Calculated properties

Within HSE, the Si vacancy near the interface of a SiO2 layer on 4H-SiC(1-100) (4H-SiC, 1.0 Å in from interface 1, bonding 3 C + 1 O) (remark: one site in one model; the defect moves or rebonds away from this site; this method missed its lab check) is found to have an isotropic C-13 HFC of the atom with the most spin, q = +1 of 149.1 MHz.